Task: estimate the DFT-r2SCAN result for a potassium bismuth sulfide(11-20) slab (space group R-3m) (6.2 Å slab).
Answer: electron affinity 3.34 eV

Task: estimate the DFT-r2SCAN result for a BeZn2S3(11-20) slab (space group P3m1) (3.7 Å slab).
Answer: electron affinity 2.70 eV